Calculated properties

- O adlayer formed by exposing a monolayer of Rh on Ru(0001) to 1 langmuir of O2 at 700 K: kinetic Monte Carlo on r2SCAN (VASP) oxygen coverage 0.04 ML
- Ga for Si in plane 5 (site 3, with 4 Si as neighbours) at a contact of amorphous Ti0.50Si0.50 on Si, sample 8: r²SCAN volume change on adding the dopant 0.552 Å^3, remaining energy difference once the dopant is removed 0.00033 eV, absolute residual volume change after dopant removal 0.12 Å^3
- reaction in which SiF2 inserts into the bond between H3Si and NH2: ωB97M-V (PySCF, def2-TZVPD) BE of the complex 49.16 kJ mol⁻¹
- B hopping along Si⁰-Si¹⁺-O at a Si(110)/SiO2 interface, model B (entry 29: Si-Si 2.41 Å, Si-O-Si 133°): HSE activation energy for migration 0.38 eV
- H hopping along Si⁰-Si³⁺-O at a Si(110)/SiO2 interface, model H (entry 52: Si-Si 2.31 Å, Si-O-Si 146°) at +1.0% strain with charge +1: HSE E_f (relative to the atom in c-Si and the same-charge host) -1.70 eV, reaction energy ΔE for the diffusion step 0.220 eV, activation energy for migration 1.30 eV
- aluminum replacing silicon at site 3 (surrounded by 2 Ti and 4 Si) in atomic plane 2 of sample 14 of an amorphous Ti0.50Si0.50 contact on silicon: r²SCAN volume change on adding the dopant 0.0603 Å^3, remaining energy difference once the dopant is removed 5e-05 eV, absolute residual volume change after dopant removal 0.035 Å^3
- Na hop along Si2+–O–Si4+ (Si(001)/SiO2 interface, model A, crossing 15, θ(Si–O–Si) = 142°): r2SCAN (CP2K, on a learned potential's structure) formation energy E_f relative to the atom in bulk crystalline Si -3.01 eV
- a Σ19(331) grain boundary in Rh with O in hole 1: r2SCAN (VASP, on a learned potential's structure, cutoff ev: 450, mesh ang: 32, semicore: True) segregation energy normalised per defect -1.53 eV
- Cu Σ5(310) grain boundary with C at interstitial site 1: r²SCAN segregation energy normalised per defect -0.61 eV, grain boundary energy (GBE) 0.485 J/m², excess volume per unit grain boundary area 0.407 Å, specific resistance 0.616 fΩ m²
- P substituting for Si in the film (site 1, 2 Ti and 2 Si neighbors) of the amorphous Ti0.50Si0.50/Si contact (wide sample 9): r²SCAN volume change on adding the dopant -2.25 Å^3, remaining energy difference once the dopant is removed 0.0030 eV, absolute residual volume change after dopant removal 1.2 Å^3
- attack on F(HO)2Si–OSiH3 by two HF molecules: ωB97M-V (PySCF, basis: jul-cc-pV(Q+d)Z) ΔE_rxn -0.150 eV
- oxygen chemisorbed on a one-atom-thick rhodium overlayer on the (0001) face of osmium: the mean of r2SCAN and BEEF-vdW O adsorption energy at 1/4 ML coverage -1.86 eV, O adsorption energy (θ = 1/4 → 1/2 ML) -1.35 eV, differential O chemisorption energy (1/2 → 1 ML) -0.78 eV, adsorbate-induced work function change at 1/4 ML 0.89 eV, perpendicular O vibrational frequency at 1/4 ML 500 cm^-1, energy of interchanging the first and second layers of the O-covered surface 0.10 eV per atom
- O-covered W(110) prepared by dosing 114 L of O2 at 400 K: r2SCAN (VASP, runs: 64) differential adsorption energy ΔE_diff of the last O adatoms -3.91 eV, average adsorption energy E_ads per oxygen adatom -4.11 eV
- boron dopant replacing silicon at site 5 of atomic plane 2 (coordinated by 4 Si) at the interface between silicon and amorphous Ti0.50Si0.50, wide sample 6: HSE06 (our DFT code, unrelaxed) segregation energy relative to the bulk -0.84 eV, n-SBH change 0.196 eV
- O/Rh(111) (ε = -2%, 300 L O2 dosed at 600 K): kinetic Monte Carlo on the mean of r2SCAN and BEEF-vdW oxygen coverage 0.44 ML
- Cl-doped Ir Σ11(332) grain boundary (loose and tight sites both substituted): r2SCAN (our DFT code, on a learned potential's structure, mesh ang: 24) segregation energy normalised per defect -2.72 eV
- Mo Σ3(111) grain boundary with C at interstitial site 1 (3-fold supercell): r²SCAN segregation energy normalised per defect -2.42 eV, grain boundary energy (GBE) 1.31 J/m², excess volume per unit grain boundary area 0.347 Å, specific resistance 0.781 fΩ m²
- O2 on Re(0001), bare: the mean of r2SCAN and BEEF-vdW Ea for O2 dissociation 0.00 eV, O2 dissociative adsorption energy E_ads -6.89 eV, φ of the starting surface before O2 is added 5.13 eV
- arsenic in place of germanium at site 6, coordinated to 5 Ti and 2 Si, inside the amorphous Ti0.50(Si,Ge)0.50 layer contacting the Si0.5Ge0.5 substrate (sample 6): r²SCAN volume change on adding the dopant 0.364 Å^3, remaining energy difference once the dopant is removed 0.0013 eV, absolute residual volume change after dopant removal 0.12 Å^3
- silicon diffusion via Si¹⁺-Ge-O (Ge on an interface Si¹⁺ site) at the SiO2/Si(111) interface (model A, entry 16, Si-Si bond length 2.30 Å, Si-O-Si bond angle 135°): r2SCAN (VASP, relaxed, mesh: 3, spin orbit: False) activation energy for migration 2.34 eV
- oxygen adsorbed on a single atomic layer of titanium over iridium on platinum (111) subjected to +0.6% strain: RPA (GPAW) O adsorption energy at 1/4 ML coverage -6.24 eV
- a Σ13(134) grain boundary in Rh with F in hole 2: r2SCAN (VASP, on a learned potential's structure, coarse mesh) segregation energy normalised per defect -2.41 eV
- S substituting for Ge in the amorphous layer at the Ti0.50(Si,Ge)0.50/Si0.5Ge0.5 interface (site 3, coordinated by 4 Ti and 3 Si, wide sample 3): HSE06 (VASP, unrelaxed) segregation energy relative to the bulk -1.52 eV, n-SBH change -0.046 eV
- (10-13) GB in Ru (model 2): r²SCAN excess volume per unit grain boundary area 0.0522 Å, specific resistance 0.517 fΩ m²
- Σ13(510) GB in W with S_i at site 3 and S_W at the tight site (×2 cell): LDA (VASP, on a learned potential's structure) segregation energy normalised per defect -1.55 eV, grain boundary energy (GBE) 1.38 J/m²
- arsenic impurity occupying silicon site 1 in plane 4, surrounded by 4 Si, at an amorphous Pt0.50Si0.50 contact on silicon (sample 1): r²SCAN volume change on adding the dopant 2.16 Å^3, remaining energy difference once the dopant is removed 0.0010 eV, absolute residual volume change after dopant removal 0.34 Å^3
- Si⁰–Si²⁺–O pathway for silicon migration, with its O replaced by NH, in model A of the Si(001)–SiO2 interface (case 19: r_Si–Si = 2.35 Å, θ_Si–O–Si = 139°): r2SCAN (CP2K, relaxed, arrangements: 3, force limit: 0.02, mesh: 4) reaction energy ΔE for the diffusion step -0.630 eV
- Σ11(113) grain boundary in Cu with O at interstitial site 1 (3-fold supercell): r²SCAN segregation energy normalised per defect -0.732 eV, grain boundary energy (GBE) -0.0123 J/m², excess volume per unit grain boundary area 0.331 Å, specific resistance 0.371 fΩ m²
- oxygen on Ag(111) at +2% strain: BEEF-vdW (VASP, cutoff ev: 650) O adsorption energy at 1/4 ML coverage -0.28 eV, perpendicular O vibrational frequency at 1/4 ML 323 cm^-1
- (21-30) Ru grain boundary containing one O atom in each of interstitial voids 1 and 2: r2SCAN (our DFT code, on a learned potential's structure, grain ang: 14, mesh ang: 32, relaxed ang: 9) segregation energy normalised per defect -2.06 eV, grain boundary energy (GBE) -0.21 J/m²
- Mo Σ27(552) GB with S segregated to interstitial position 1: HSE06 (our DFT code, on a learned potential's structure, coarse mesh) segregation energy normalised per defect -3.20 eV, grain boundary energy (GBE) 1.18 J/m²
- C-doped a-Ti0.33Si0.67 contact on Si (sample 4, dopant on Si site 1 in the film, next to 4 Si): r²SCAN volume change on adding the dopant -19.0 Å^3, remaining energy difference once the dopant is removed 0.0015 eV, absolute residual volume change after dopant removal 0.083 Å^3